First-principles data

ordered In₀.₃₇₅Ga₀.₃₇₅Al₀.₂₅P₀.₂₅As₀.₇₅ in C2, No. 5
functional: DFT (LDA)
remark: doubtful: it includes the strain energy of another functional's geometry
energy of mixing from In3AlPAs3 and Ga3AlPAs3 in the Pmm2 structure: 5.039 meV/atom